K2Si4O9 in P-3 | r2SCAN+rVV10 | formation energy -2.87 eV per atom [measured: K2Si4O9 (phase not stated): formation enthalpy -4315.8 kJ/mol (298 K)]
KLi2Bi in Fm-3m | HSE06+D3 | formation energy -0.60 eV per atom
cubic Pb2Cs2S3 in I213 | r²SCAN | formation energy -0.95 eV per atom
Na3BO3 in P21/c | r2SCAN+rVV10 | formation energy -2.15 eV per atom
TlAlO2 in Pna21 | r²SCAN | formation energy -2.34 eV per atom
CaCuC in C2/m, no spin | r2SCAN+rVV10 | formation energy -0.04 eV per atom
cubic InNi4Ba in F-43m | r²SCAN | formation energy 0.12 eV per atom
Pd2Cu5 in P6/mmm | GGA-PBE | formation energy -0.02 eV per atom
trigonal K5NaI6O18 in P3 | r²SCAN | formation energy -1.01 eV per atom
BaZrCu4 in P6/mmm | GGA-PBE | formation energy -0.08 eV per atom
trigonal AlThGeSi in P-3m1 | r²SCAN | formation energy -0.52 eV per atom
cubic OsCa2H6 in Fm-3m | r²SCAN | formation energy -0.71 eV per atom
orthorhombic Au2AgTh in Pmmn | r²SCAN | formation energy -0.56 eV per atom
tetragonal RuLaSi3 in I4mm | r²SCAN | formation energy -0.73 eV per atom
tetragonal BiOCl | optB86b-vdW | formation energy -1.46 eV per atom [measured: formation enthalpy -366.9 kJ/mol (tetragonal, 298 K)]
monoclinic HfCu2I6 in C2 | r2SCAN+rVV10 | formation energy -0.62 eV per atom
Lu5Ir3 in P63/mcm | r²SCAN | formation energy -0.89 eV per atom
CdGa2Se2S2 in C2 | HSE06+D3 | formation energy -0.78 eV per atom
tetragonal BaSeS in P4/mmm | r2SCAN+rVV10 | formation energy -1.59 eV per atom
hexagonal CuPbI3 in P63mc | r2SCAN+rVV10 | formation energy -0.47 eV per atom
tetragonal Pd6LaCa in P4/mmm | BEEF-vdW | formation energy -0.69 eV per atom
ScAlCO in R-3m | r2SCANh | formation energy -1.95 eV per atom
cubic MoMgBa2O6 in Fm-3m | r2SCAN+rVV10 | formation energy -2.96 eV per atom
orthorhombic ZrK2O2S in Cmcm | r²SCAN | formation energy -2.43 eV per atom
monoclinic TlSbSe2 in C2/m | r2SCAN+rVV10 | formation energy -0.39 eV per atom
trigonal Bi2Mg2Ca in P-3m1 | r2SCAN+rVV10 | formation energy -0.70 eV per atom
beta-KSiH3 | r²SCAN | formation energy -0.18 eV per atom
tetragonal TiGeTe in P4/nmm | r²SCAN | formation energy -0.62 eV per atom
hexagonal Al9Co2Ba in P6/mmm | r²SCAN | formation energy -0.42 eV per atom
monoclinic AuPdBa2 in P21/m | r²SCAN | formation energy -0.68 eV per atom
Ni2Be4C in I4/mmm | r²SCAN | formation energy -0.09 eV per atom
trigonal Pb2Ti2O in P-3m1 | r²SCAN | formation energy -0.99 eV per atom